Calculated properties

Ni2Al3 (P-3m1), added Si atom, kick-out configuration on an Al site | r2SCAN + defect scattering theory (remark: not checked against measurements; less reliable, as a host atom has left its site) | orientationally averaged specific residual resistivity (dilute limit): 7.27 μΩ cm per at.% | residual resistivity increase per at.% of defects along [100], dilute limit: 5.60 μΩ cm per at.% | specific residual resistivity along the c axis (dilute limit): 10.6 μΩ cm per at.%
ScAl (Pm-3m), Cl at a vacancy of Al near Al on Sc's site | LAK + defect scattering theory (remark: not checked against measurements; may not be converged with the cell's size; may depend on the cell's size) | specific residual resistivity (dilute limit): 49.4 μΩ cm per at.%
AuAl (P21/m), rearranged defect that replaces one Au with C, cell_angle_beta 92 | r2SCAN + defect scattering theory (remark: not checked against measurements; less reliable, as a host atom has left its site; another form may be the real one) | orientationally averaged specific residual resistivity (dilute limit): 26.0 μΩ cm per at.% | residual resistivity increase per at.% of defects along [100], dilute limit: 38.7 μΩ cm per at.% | specific residual resistivity along the b axis (dilute limit): 24.5 μΩ cm per at.% | specific residual resistivity along the c axis (dilute limit): 14.6 μΩ cm per at.%